Formula  Case  Theory  Remark  Result
amorphous organosilicate dielectric (SiCOH) containing one -CH3 group per silicon atom (simulated as Si22C22O33H66)  reaction Si-O + H2S → Si-SH + H-O of one molecule with one Si-O bond, for one reaction site picked to give a low-energy product, where O joining 2 Si at 128° is displaced from Si bonded to 3 O and 1 C, breaking a 1.65 Å bond  transition-state theory on r2SCAN+rVV10  not checked against measurements; the glass is a bond-switching model; may be several orders of magnitude too high; rough, as the saddle's unstable mode wasn't resolved; no tunnelling or back reaction  decadic logarithm of the rate coefficient in s⁻¹ for a molecule in the site neighbouring the bond at 25 °C -21.0; log₁₀ k_eff (effective rate per bond in s⁻¹, equilibrium with 1 bar gas, 25 °C) -25.6
non-crystalline WO3  reaction W-O + NH3 → W-NH2 + H-O of one molecule with one W-O bond, a single 1.83 Å bond, picked for its low product energy, between the attacked W (bound to 6 O) and the leaving O (bound to 2 W, bond angle 112°)  transition-state theory on r2SCAN+rVV10  not checked against measurements; a learned potential made the glass; other bonds change too; its cells are open ones, with large voids; the search is unsure in glasses with a metal; the attacked bond doesn't fully break; no tunnelling or back reaction  decadic logarithm of the rate coefficient in s⁻¹ for a molecule in the site neighbouring the bond at 400 °C 2.7; log₁₀ k_eff (effective rate per bond in s⁻¹, equilibrium with 1 bar gas, 400 °C) 2.7; decadic logarithm of the rate coefficient in s⁻¹ for a molecule in the site neighbouring the bond at 900 °C 6.9; log₁₀ k_eff (effective rate per bond in s⁻¹, equilibrium with 1 bar gas, 900 °C) 5.8